First-principles data

trigonal MgHgZn4S6 (#156), neutral Mg-on-Zn antisite defect (site 1 of 4), 36-atom simulation cell, with respect to the elemental phases / MACE-MPA-0 (machine-learned potential) / formation energy E_f -1.2 eV
rhombohedral HfZr2MoC4 (#160), (11-20)-oriented surface, 4.8 Å thick / hybrid DFT (HSE06) (remark: doubtful: it includes the strain energy of another functional's geometry) / γ_surf 3.4 J m⁻²
copper sulphate, freestanding sheet / DFT (PBEsol) / electron affinity (EA) 6.7 eV
Al2BP3 (Cm), neutral Al-on-P antisite (site 2 of 6), 72-atom cell, from the pure elements / SCAN (remark: doubtful: it includes the strain energy of another functional's geometry) / formation energy E_f 2.9 eV
monoclinic Hf3S3Se2Te (#8), freestanding sheet, thickness of 2 layers / DFT (LDA) (remark: doubtful) / VBM depth below vacuum 5.3 eV
AlB2P2As (C2) / hybrid DFT (HSE06) / unit cell dimension a 10.78 angstrom / cell length b 4.937 angstrom / unit cell dimension c 7.002 angstrom
V2MoMn (Fm-3m), Ti substituting for V, 6.25% Ti / DFT (LDA) / electronic density of states near the Fermi level (within about 0.4 eV) 0.650 states/eV per atom
trigonal InAl5P2As4 (#156), neutral Al-on-In antisite defect, 48-atom simulation cell, with respect to the elemental phases / hybrid DFT (HSE06) (remark: doubtful: it includes the strain energy of another functional's geometry) / formation energy E_f -0.9 eV